Computed values

compound	method	remark	electronic reaction energy [eV]	reaction free energy with each gas at 1 bar (200 °C) [eV]	reaction free energy with each gas at 1 bar (300 °C) [eV]	reaction free energy with each gas at 1 bar (400 °C) [eV]
reaction 13/2 [Al(N(CH3)2)3]2(g) + 12 Ti(CH3)Cl3(g) → Ti3Al(s) + 12 Al(N(CH3)2)2(CH3)(g) + 9 TiCl4(g) + 15 CH3NCH2(g) + 15/2 H2(g)	optB88-vdW//rev-vdW-DF2	this method missed its lab check, putting depositions too far uphill	33.59	11.00	6.90	2.82